Calculated properties

Formula, Method, Remark, Result
melt-quenched amorphous Sn0.37In0.27Si0.22Ga0.14O1.795, r2SCAN with HSE06's shift, a learned potential made the glass, calculated E_Tauc 2.95 eV; RI at 633 nm 1.911
"melt-quenched amorphous HfLaSiOxNy (Hf:La:Si = 50:39:11, O:N = 53:47)", r2SCAN+rVV10, a learned potential made the glass, volumetric mass density 7.638 g/cm³; Young's modulus 112 GPa; average coordination number of the cations 5.84; average bond distance 2.278 Å; ΔE_f -2.68 eV atom⁻¹